{"compound": "Sn₃Ge₄C", "space_group": "No. 156", "method": "GFN1-xTB (tight binding)", "average volume per atom [A^3/atom]": 23.4}
{"compound": "RuSi₂", "space_group": "No. 225", "method": "r2SCAN", "density of states within about 0.2 eV of the Fermi energy [states/eV per atom]": 0.692, "average Fermi velocity [10⁵ m/s]": 6.116}